formula  space group  case  method  remark  result
gas-phase dissociative ionization e⁻ + IrCp(NH3) → Ir(NH3) + Cp⁺ + 2 e⁻  -  -  CCSD(T)//ωB97X-D3(BJ)  not checked against measurements  thermochemical threshold E_th(0 K) 12.00 eV
As dangling bond (backed by one As, one Ga and one In) with added O near the interface of Al₂O₃ on As-terminated In₀.₅Ga₀.₅As(001)  -  0.9 Å into the In0.5Ga0.5As from interface 1, the upper As-terminated (001) face of In0.5Ga0.5As against Al2O3  HISS  one site in one model; the site was built around H, so may be tight; a lower structure may be missing; the passivant also bonds to other atoms; not checked against measurements  passivation energy referenced to molecular O₂ (negative = exothermic, E_F at mid-gap of In₀.₅Ga₀.₅As) -2.91 eV; passivation reaction energy (negative if exothermic) from H2O, releasing H2 (Fermi level at mid-gap of In0.5Ga0.5As) -0.15 eV
amorphous indium-zinc oxide (1:1 In:Zn)  -  10 non-hydroxyl O atoms (those within 4 Å of the defect) at interstitial H (charge -1; as a hydroxyl; nearest metals Zn at 2.5 Å, Zn at 2.6 Å, Zn at 2.7 Å, In at 2.9 Å and Zn at 3.2 Å)  r2SCAN  not checked against measurements; a learned potential made the glass; it may ionize in a larger cell; metals trap two of the electrons, and in HSE06 such forms are almost never as stable as charge +1; without the cell's charged background, about 0.2 eV higher per unit of positive charge  initial-state contribution to the mean oxygen 1s binding-energy shift from the same atoms in the absence of the defect -0.05 eV
a-InGaZnO (In:Ga:Zn = 10:1:1)  -  Ga atom (bonded to 4 O at 1.83 to 1.87 Å), defect-free, quenched sample 7  LAK on r²SCAN geometries  such values missed their lab check; a learned potential made the glass  quadrupole interaction constant C_Q of the ⁷¹Ga nucleus -10.6 MHz
cubic Y2O3  Ia-3  F on O's site next to Zr on Y's site, in its lowest form at each charge  DD-r²SCAN  not checked against measurements  V_rel (q = -1, E_F = VBM) 3.5 Å³; ΔV_rel (q = -1, E_F = E_C) -1.1 Å³
GaN(0001), with three Cl for every four top Ga atoms  -  one impact of a neutral 35 eV Ar atom, incident along the normal, on a line that passes 1.42 Å from Cl 1.8 Å above the top and 0.16 Å from Ga 0.1 Å below the top, slab at 0 K, at the moment of the greatest force on the projectile  r²SCAN molecular dynamics  one trajectory, not a mean  force felt by the impacting particle 27.2 eV/Å; projectile distance to the closest gallium atom 1.65 Å; signed depth of the projectile from the uppermost host atom (positive downward) -1.13 Å
bare anatase TiO₂(001) surface  -  etch step *TiCl3 + HCl(g) → *TiCl3-Cl + H (on 1 Cl) (HCl splitting its H-Cl bond; once the site has reacted with 3 HCl), 1.28 nm² cell  r²SCAN+rVV10  not checked against measurements; a barrierless path may exist; a higher saddle may lie on the way; other bonds change too; the product isn't quite the equation's; the saddle covers only a later part of the step; the saddle covers only part of the step; the surface is metastable, as it has a lower form  reverse reaction barrier 0.31 eV
hydroxylated α-Al₂O₃(0001) surface with 15.3 bridging OH groups per nm²  -  O atom (bonded to C and Al; accepting an H bond from O; one of 3 alike) of intact adsorbed Al(OMe)3, coverage 0.73 per nm²  r²SCAN ΔSCF on r²SCAN+rVV10 geometries  its lab check passed, but had no case like this  O 1s core ionization energy (relative to the vacuum level of the surface with no adsorbate, calibrated using one experimental peak) 536.01 eV; O 1s CLS relative to the substrate component 1.77 eV; O 1s initial-state shift vs. the substrate line 1.05 eV; final-state contribution to the O 1s core-level shift relative to the substrate peak 0.72 eV
amorphous In-Ga-Zn oxide (In:Ga:Zn = 2:3:1)  -  Ga atom (with a share of the trapped electrons; neighbours O at 1.88, 1.90 and 1.91 Å; nearest metal Ga at 2.38 Å; 2.33 Å from the defect) at interstitial H (charge -1; as a hydroxyl; nearest metals Ga at 2.1 Å, Ga at 2.3 Å, In at 2.4 Å, Zn at 2.7 Å and Zn at 3.2 Å)  LAK on r²SCAN geometries  such values missed their lab check; a learned potential made the glass; the structure isn't a minimum in HSE06; metals trap two of the electrons, and in HSE06 such forms are almost never as stable as charge +1  quadrupole interaction constant C_Q of the ⁷¹Ga nucleus -25.1 MHz; asymmetry parameter η of the electric field gradient tensor 0.72
hydroxyl-terminated monoclinic HfO₂(1̄11) with 2.3 terminal and 2.3 bridged OH per nm²  -  band of the O-H stretch of OH bonded to Hf (one mode per cell) at the reacting site before the step O-H* + SiH3(NSi2H6) → O-SiH3* + disilazane, 1.3 nm² cell  r²SCAN+rVV10  such values missed their lab check in r2SCAN+rVV10  ω_harm 3809 cm-1; band position with Morse anharmonic correction 3623 cm-1; harmonic wavenumber after deuteration (H → D) 2772 cm-1
single Hf atom on free-standing ML h-BN with an N-rich 5-7 tilt grain boundary (N-N bonds, misorientation 21.8°)  -  at the transition state for passing through  r²SCAN+rVV10  the highest hop lies on one face, not in the crossing  z coordinate relative to the sheet's mid-plane 1.86 Å; Bader charge of Hf 0.68 e; μ_Hf (Hirshfeld) 0.09 μB; total spin moment M_tot 0.0 μB; d_min(Hf–N) 2.11 Å; d_min(Hf–B) 2.39 Å
WBr₃F₂ + HF → WBr₂F₃ + HBr protolysis transition state in the gas phase  -  doublet path  ωB97X-D3(BJ)  -  r_H–Br (forming bond) 1.58 Å; Mayer bond order between the bond-forming H and Br atoms 0.68
nickel monosilicide  Pnma, No. 62  As_Si-H_i pair, MnP type structure, 96-site supercell, 2.15 Å apart, sharing 2 host neighbours, H beside 3 Ni and 1 Si  PBEsol on rescaled r²SCAN geometries  not checked against measurements  E_b (positive if bound) -0.131 eV
the gas-phase protolysis BBrI2 + HI → BI3 + HBr  -  -  PBE0-D3(BJ)//ωB97X-D3(BJ)  -  ΔH_rxn at 298 K 12.6 kJ mol⁻¹
amorphous In-Ga-Zn oxide (In:Ga:Zn = 1:2:1)  -  In atom (bonded to 6 O at 2.07 to 2.44 Å), defect-free, quenched sample 8  r²SCAN with semicore states  such values missed their lab check, which had only other elements; a learned potential made the glass; the sign means little, as η is near 1  ¹¹⁵In NQCC (C_Q) 143 MHz
beta-gallium sesquioxide  C2/m, No. 12  Ti_Ga-Hᵢ complex, charge +1, spin 1/2, on the Ga site with 6 O at a mean 2.00 Å, about C1 symmetry, nucleus: Ga with 4 O at 1.83 to 1.87 Å, 3.42 Å from the atom with the most spin  PBEsol on HSE06 geometries  the isotropic part lacks core polarization  Fermi contact term for ⁶⁹Ga 21.7 MHz; ⁶⁹Ga anisotropic hyperfine parameter b (A∥ = a + 2b) 0.68 MHz